DFT results

* (11-20) face of 4H-SiC, initially bare, after uptake of 7.5 Br per square nanometre, 1.07 nm^2 surface supercell: rev-vdW-DF2//r2SCAN+rVV10 (remark: r2SCAN+rVV10 missed its lab check on level shifts) shift of the vacuum level from the unmodified surface (against the potential deep in the slab) 0.33 eV
* initially bare (110)-oriented InP after a surface uptake of 6.1 × 10¹⁴ HCl/cm², 1.47 nm^2 surface supercell: HSE06//r2SCAN+rVV10 (remark: a rebuilt layer, which a real surface needn't reach; r2SCAN+rVV10 missed its lab check on level shifts) shift of the vacuum level from the unmodified surface (against the potential deep in the slab) 1.69 eV
* α-MoO3(010) following HBr adsorption on the bare surface to θ = 10.8 nm⁻², 1.29 nm^2 surface supercell: r2SCAN+rVV10 (remark: a rebuilt layer, which a real surface needn't reach; the slab may be too thin) shift of the vacuum level from the unmodified surface (against the potential deep in the slab) -1.03 eV
* Br-for-OH exchanged AlN(10-10) at 6.5 per nm², with one OH on each top Al and one H on each top N before the exchange, 0.93 nm^2 surface supercell: rev-vdW-DF2//r2SCAN+rVV10 (remark: the starting surface has a lower form) shift of the vacuum level from the unmodified surface (against the potential deep in the slab) 1.33 eV
* previously adsorbate-free (110) face of rutile-structure GeO2 in which 2 fluorine atoms take the place of each of 0.9 oxygen atoms per nm², 1.07 nm^2 surface supercell: RPBE//r2SCAN+rVV10 (remark: sensitive to the slab's thickness) shift of the vacuum level from the unmodified surface (against the potential deep in the slab) 0.24 eV
* a rearranged form of amorphous SiO2 with free OH, after adsorbing 2.8 HCl per nm², 1.45 nm² cell: HSE06//r2SCAN+rVV10 (remark: a rebuilt layer, which a real surface needn't reach; one patch of a glass that a learned potential made) shift of the vacuum level from the unmodified surface (against the potential deep in the slab) 0.32 eV
* initially bare Si(111), with adatoms and rest atoms (2×2), after adsorbing 5.2 F per nm², 1.53 nm² cell: rev-vdW-DF2//r2SCAN+rVV10 (remark: a rebuilt layer, which a real surface needn't reach; r2SCAN+rVV10 missed its lab check on level shifts) shift of the vacuum level from the unmodified surface (against the potential deep in the slab) 0.87 eV
* diamond(100)-(2×1) surface with H on both atoms of every dimer, one each, following adsorption of 2.0 HF per nm², 1.01 nm^2 surface supercell: r2SCAN+rVV10 (remark: a rebuilt layer, which a real surface needn't reach; this method missed its lab check on level shifts) shift of the vacuum level from the unmodified surface (against the potential deep in the slab) 0.75 eV
* TiO2-terminated (001) face of tetragonal SrTiO3, bare to begin with, after each of 2.5 O per nm² is replaced by 2 Br, 1.21 nm^2 surface supercell: RPBE//r2SCAN+rVV10 (remark: a rebuilt layer, which a real surface needn't reach) shift of the vacuum level from the unmodified surface (against the potential deep in the slab) 1.50 eV
* fluorinated monoclinic HfO2(001), with 7.6 bridging F per nm², after adsorbing 3.8 HF per nm², 1.05 nm² cell: RPBE//r2SCAN+rVV10 (remark: the starting surface has a lower form) shift of the vacuum level from the unmodified surface (against the potential deep in the slab) 0.21 eV
* GaN(10-10) carrying 8.1 × 10¹⁴ HF cm⁻² on a termination of one OH per top Ga and one H per top N, 0.99 nm^2 surface supercell: rev-vdW-DF2//r2SCAN+rVV10 (remark: a rebuilt layer, which a real surface needn't reach) shift of the vacuum level from the unmodified surface (against the potential deep in the slab) -1.14 eV
* Cl-terminated Ge(111) (one Cl per top Ge) with 0.8 O per nm² adsorbed, 1.25 nm^2 surface supercell: rev-vdW-DF2//r2SCAN+rVV10 (remark: a rebuilt layer, which a real surface needn't reach; r2SCAN+rVV10 missed its lab check on level shifts) shift of the vacuum level from the unmodified surface (against the potential deep in the slab) 0.06 eV
* initially bare monoclinic WO3(001), after replacing 0.9 O per nm² by 2 F each, 1.08 nm² cell: HSE06//r2SCAN+rVV10 shift of the vacuum level from the unmodified surface (against the potential deep in the slab) 0.29 eV
* rearranged m-ZrO2(001) slab with HF adsorbed on the bare surface at an areal density of 5.6 nm⁻², 1.07 nm^2 surface supercell: rev-vdW-DF2//r2SCAN+rVV10 (remark: a rebuilt layer, which a real surface needn't reach) shift of the vacuum level from the unmodified surface (against the potential deep in the slab) -0.64 eV
* 0.8 nm⁻² HCl adsorbed on β-Si3N4(10-10) with 4.5 nm⁻² NH2 and 4.5 nm⁻² NH, 1.32 nm^2 surface supercell: HSE06//r2SCAN+rVV10 shift of the vacuum level from the unmodified surface (against the potential deep in the slab) 0.42 eV
* a rearranged form of amorphous Ta2O5 with OH, after adsorbing 6.3 HCl per nm², 1.27 nm² cell: rev-vdW-DF2//r2SCAN+rVV10 (remark: a rebuilt layer, which a real surface needn't reach; one patch of a glass that a learned potential made; the starting surface has a lower form) shift of the vacuum level from the unmodified surface (against the potential deep in the slab) 1.36 eV
* hexagonal La2O3(0001) surface, bare to begin with, after 3.3 O per nm² were each replaced by 2 Br, 1.20 nm^2 surface supercell: rev-vdW-DF2//r2SCAN+rVV10 (remark: a rebuilt layer, which a real surface needn't reach) shift of the vacuum level from the unmodified surface (against the potential deep in the slab) 1.64 eV